Crystal & Theory & Result \\
\hline
F-43m BeS(110) on Fd-3m ZnAl2S4(110) & r²SCAN+rVV10 with HSE06 band edges & band offset VBM(BeS) − VBM(ZnAl2S4) 0.375 eV; band offset CBM(BeS) − CBM(ZnAl2S4) 1.04 eV \\
I4/mmm Ba2ZrO4(001) on I4/mmm Ca4P2O(001) & r²SCAN+rVV10 with HSE06 band edges & band offset VBM(Ba2ZrO4) − VBM(Ca4P2O) -2.45 eV; band offset CBM(Ba2ZrO4) − CBM(Ca4P2O) 0.128 eV \\
AlF3(0001)/Y6WO12(10-11) heterostructure & r²SCAN+rVV10 with HSE06 band edges & band offset VBM(AlF3) − VBM(Y6WO12) -3.61 eV; band offset CBM(AlF3) − CBM(Y6WO12) 2.72 eV \\
Fm-3m AgCl(111) on R-3m Bi2Te2Se(0001) & r²SCAN+rVV10 with HSE06 band edges & band offset VBM(AgCl) − VBM(Bi2Te2Se) 0.196 eV; band offset CBM(AgCl) − CBM(Bi2Te2Se) 2.26 eV \\
cubic ZnS(110)/Bi2Te3(0001) heterostructure & r²SCAN+rVV10 with HSE06 band edges & band offset VBM(ZnS) − VBM(Bi2Te3) -1.05 eV; band offset CBM(ZnS) − CBM(Bi2Te3) 2.10 eV \\
Pm-3m CsBr(110) on P3121 Te(10-10) & r²SCAN+rVV10 with HSE06 band edges & band offset VBM(CsBr) − VBM(Te) -2.15 eV; band offset CBM(CsBr) − CBM(Te) 3.01 eV \\
BaS(100)/InSb(100) heterostructure & r²SCAN+rVV10 with HSE06 band edges & band offset VBM(BaS) − VBM(InSb) -2.21 eV; band offset CBM(BaS) − CBM(InSb) 0.766 eV \\
Na3OCl(100)/Ca4P2O(001) heterostructure & r²SCAN+rVV10 with HSE06 band edges & band offset VBM(Na3OCl) − VBM(Ca4P2O) -1.84 eV; band offset CBM(Na3OCl) − CBM(Ca4P2O) -0.211 eV \\
NaCl(100)/InGaAs2(001) [zincblende (100)] heterostructure & r²SCAN+rVV10 with HSE06 band edges & band offset VBM(NaCl) − VBM(InGaAs2) -3.38 eV; band offset CBM(NaCl) − CBM(InGaAs2) 2.74 eV \\
CaF2(110)/K2SO4(001) heterostructure & r²SCAN+rVV10 with HSE06 band edges & band offset VBM(CaF2) − VBM(K2SO4) -1.98 eV; band offset CBM(CaF2) − CBM(K2SO4) -0.0669 eV \\
C2/m ZnV2O6(10-1) on P4/nbm BaAl2Te4(100) & r²SCAN+rVV10 with HSE06 band edges & band offset VBM(ZnV2O6) − VBM(BaAl2Te4) -3.09 eV; band offset CBM(ZnV2O6) − CBM(BaAl2Te4) -1.52 eV \\
Na2Te(111)/SnS(100) heterostructure & r²SCAN+rVV10 with HSE06 band edges & band offset VBM(Na2Te) − VBM(SnS) -0.366 eV; band offset CBM(Na2Te) − CBM(SnS) 1.12 eV \\